Simulation summary

KH₂PO₃Se in Cm, #8, [100]–[010] shear strain: +3.6%
functional: PET-OMAD-S (machine-learned potential)
strain energy per atom: 1.213 meV atom⁻¹
shear stress τ: 0.731 GPa

W₂MoVTe₈ in P3m1, #156
functional: PBEsol+SOC
maximum local spin moment: 0.888 μ_B
largest magnitude of the atomic orbital moment μL: 0.008 μ_B